Computed values

According to SevenNet-0 (machine-learned potential), Fe₃Ir₃Co₈ in Cmmm has a shear modulus (Hill average) of 44.72 GPa, a Young's modulus (Hill average) of 125.1 GPa, a highest zone-centre vibration of the computed cell of 242.0 cm⁻¹, an energy of mixing from Ir3Co4 and Fe3Co4 in the I4/mmm structure of -98.00 meV/atom, a Poisson's ratio (Hill average) of 0.399 and a longitudinal speed of sound in a polycrystal of 4.613 km/s.
At the PET-OMat-S (machine-learned potential) level, NiPtS2 in I4122 shows a shear modulus (Hill average) of 31.10 GPa, a Young's modulus (Hill average) of 85.28 GPa, a highest zone-centre vibration of the computed cell of 430.5 cm⁻¹, an energy of mixing from PtS and NiS in the P42/mmc structure of 20.59 meV/atom, a Poisson's ratio (Hill average) of 0.371 and a longitudinal speed of sound in a polycrystal of 4.475 km/s.